DFT results

| Compound | Symmetry | System | Functional | Remark | Result |
|---|---|---|---|---|---|
| lithium orthoplumbate | Cmcm | - | vdW-DF-cx | doubtful | hole mass (harmonic mean over directions) 1.497 m_e |
| GeSi2O6 | C2 | +0.8% equibiaxial strain in (100) | PBEsol | doubtful | hole mass (harmonic mean over directions) 3.594 m_e |
| CaBe2Ge2 | P4/nmm | - | r2SCAN+D3(BJ) | - | density of states within about 0.2 eV of the Fermi level 0.149 states/eV per atom |
| zirconium germanate | I-4m2 | under biaxial strain of +4.5% in the (110) plane, other dimensions fixed | LDA | - | energy relative to the unstrained cell 56.90 meV/atom; mean in-plane stress, positive in tension 15.60 GPa |